Computed values

When the reaction AlMe3 → AlMe2* + Me* (AlMe3 = trimethylaluminium) on bare Mo(110) (1.12 nm² cell, gas at 10 Pa) is calculated with transition-state theory on r²SCAN+rVV10 (remark: this method missed its lab check on sticking probabilities; a lower path may exist; a lower, reacted state exists), the log10 of the net rate per site in s⁻¹ at 150 °C, for this reaction in the absence of competing ones is 4.5, the log10 of the net rate per site in s⁻¹ at 250 °C, for this reaction in the absence of competing ones is 4.4, the log10 of the net rate per site in s⁻¹ at 350 °C, for this reaction in the absence of competing ones is 4.4 and the log10 of the net rate per site in s⁻¹ at 450 °C, for this reaction in the absence of competing ones is 4.1. We ran HSE06-D3(BJ)//r²SCAN+rVV10 on tricarbonyl(trimethylenemethane)ruthenium adsorbed on a full inhibitor layer of butanal (bound by butanal + H* → C4H9O*; 3.0 per nm²) on hydroxylated m-ZrO₂(1̄11) slab carrying 4.5 bridging OH per nm² (1.33 nm² cell) (remark: not checked against measurements) and found that its ΔE_ads for the molecularly adsorbed state (negative = stable) is -0.62 eV. We ran HSE06 on iron substituting for titanium in anatase (TiO₂) (charge -1, spin 5/2, about D2d symmetry, nucleus: Ti with 6 O at 1.90 to 2.00 Å, 3.03 Å from the atom with the most spin, mean of 4 alike) (remark: not checked against measurements) and found that its ⁴⁷Ti quadrupolar coupling constant is -4.11 MHz and its η is 0.11. When the gas-phase reaction MoO2Br2 + Si(OOH)(OSiH3)3 → MoO(OOSi(OSiH3)3)(OH)Br2 (second reactant: a molecular model of a hydroperoxide; surface modeled: silica) is calculated with PW6B95-D3(BJ)//ωB97X-D3(BJ) (remark: not checked against measurements; another of the model's groups binds in the highest saddle, which may lie too low), the singlet TS enthalpy relative to isolated reactants (T = 298 K) is 48.1 kJ mol⁻¹. When the reaction of adsorbed H₂ with adsorbed F to give adsorbed HF and adsorbed H on the Si-terminated (112) surface of tetragonal WSi₂ is calculated with r²SCAN+rVV10//rev-vdW-DF2 (remark: not checked against measurements), the reaction energy for separately adsorbed reactants and products is 1.00 eV. When gaseous SiMe2(SMe)⁺ (singlet, cation of: (methanethiolato)dimethylsilicon) is calculated with ωB97X-D3(BJ), the stockholder (Hirshfeld) charge on Si is 0.58 e, the net Hirshfeld charge of each methyl (CH3) ligand is 0.10 e and the Hirshfeld charge on the methanethiolato ligand is 0.23 e. We ran RPBE//r²SCAN+rVV10 on the reaction OctSH → C8H17S* + H* (by S-H scission; OctSH = 1-octanethiol) on bare Ru(0001) surface (1.57 nm² cell) (remark: not checked against measurements) and found that its reaction energy with the products still adsorbed and the surface annealed, referenced to the separated reactants is -1.37 eV. We ran HSE06 + Boltzmann transport with a constant relaxation time on NiBi₃ [Pnma, orthorhombic] (r2SCAN structure, axes b < a < c) (remark: the same calculation in r2SCAN missed its lab check on Hall coefficients for a constant mean free path; without dispersion, so weakly bound layers or chains may lie too far apart; a component's sign depends on the scattering that is assumed; so anisotropic that a polycrystal's value can lie far from the mean) and found that its normal Hall coefficient at 295 K (low field along a, negative for n-type conduction) is 3.31 ×10⁻¹⁰ m³/C, its initial slope dρ_H/dB of the ordinary Hall resistivity for B ∥ b at 295 K (negative if electron-like) is -4.38 ×10⁻¹⁰ m³/C, its low-field ordinary Hall coefficient R_H at 295 K for B ∥ c is 3.95 ×10⁻¹⁰ m³/C and its orientation-averaged normal Hall coefficient at 295 K (low field, negative for n-type conduction) is 0.960 ×10⁻¹⁰ m³/C. We ran ωB97X-D3(BJ) on the metathesis reaction GeCl₄ + BH₃ → GeHCl₃ + BH₂Cl in the gas phase and found that its ΔS_rxn at 298 K and 1 bar is 27.6 J/(mol K) and its ZPE correction to ΔH_rxn is 4.3 kJ mol⁻¹. We ran DD-PBE0 on HSE06 geometries on nitrogen substituting for oxygen next to tin substituting for gallium in InGaZnO₄ [P2/m, monoclinic] (Ga and Zn ordered in rows, charge +1, spin 1/2, on the O site with 2 Ga and 2 Zn at a mean 2.03 Å, about C1 symmetry, nucleus: Ga with 4 O at 1.86 to 2.23 Å and 1 N at 1.92 Å, 1.92 Å from the atom with the most spin) and found that its ⁶⁹Ga quadrupolar coupling constant C_Q is 17.9 MHz and its spin-up minus spin-down electron count in the atom's Voronoi cell is -0.007 electrons. We ran rev-vdW-DF2 on *Ti(N(CH₃)₂)2Cl₂ + *Al(CH₃)₂Cl → *Ti(N(CH₃)₂)2Cl + *Al(CH₃)₂Cl₂ on γ-TiAl(110) (Al-terminated) (remark: this method missed its lab check; close to its periodic image, so may depend on the cell's size; further bonds break past the saddle) and found that its activation energy relative to the separately adsorbed reactants is 0.86 eV. When an In atom (bonded to 5 O; 3.75 Å from the defect) at interstitial H (charge +1; as a hydroxyl; nearest metals Ga at 2.5 Å, Zn at 2.7 Å, In at 2.8 Å, Ga at 3.4 Å and Ga at 3.4 Å) in amorphous 1:3:2 indium-gallium-zinc oxide is calculated with r2SCAN (remark: such values missed their lab check, which had only other elements; a learned potential made the glass), the ¹¹⁵In C_Q is -306 MHz and the quadrupole asymmetry parameter η is 0.84.